Calculated properties

* hydroxylated monoclinic HfO2(-111) surface (2.3 terminal OH/nm², 2.3 bridging OH/nm²), I atom (in I3Si; bonded to Si, and to Hf of the surface) of reacted SiI4 (split into I3Si (on Hf and O) and I (on Hf)), coverage 0.76 per nm²: r2SCAN ΔSCF on r2SCAN+rVV10 geometries (remark: not checked against measurements; other products may be lower) I 3d5/2 BE shift (reference: I attached to Si in SiI4 vapor) -0.85 eV, I 3d5/2 CLS in the initial-state approximation, relative to I bonded to Si in isolated SiI4 molecules 0.19 eV, final-state relaxation contribution to the I 3d5/2 chemical shift from iodine bonded to silicon in the free SiI4 molecule -1.04 eV
* hydroxylated (-111) surface of monoclinic ZrO2 with 4.5 bridging OH groups per nm², I atom (bonded to Si) of intact adsorbed SiH2I2, coverage 0.75 per nm²: HSE06 ΔSCF on r2SCAN+rVV10 geometries (remark: not checked against measurements; at best metastable, as a reacted form is lower; a bond of the surface opens) I 3d5/2 BE shift (reference: I attached to Si in SiH2I2 vapor) -3.36 eV
* amorphous Al2O3 bearing 7.2 fluorine atoms per square nanometer, I atom (bonded to Si) of intact adsorbed SiH2I2, coverage 0.90 per nm²: PBEsol ΔSCF on r2SCAN+rVV10 geometries (remark: not checked against measurements; one small patch, and a learned potential made the glass; the surface is metastable, as it has a lower form) I 3d5/2 BE shift (reference: I attached to Si in SiH2I2 vapor) 0.05 eV
* uncovered (110) face of molybdenum, I atom (bonded to 3 Mo of the surface; one of 4 alike) of reacted SiI4 (split into Si (on Mo) and 4 × I (on Mo)), coverage 0.89 per nm²: RPBE ΔSCF on r2SCAN+rVV10 geometries (remark: not checked against measurements; other products may be lower) I 3d5/2 binding energy shift relative to I bonded to Si in gas-phase SiI4 (work function of the adsorbate-free surface added) -1.87 eV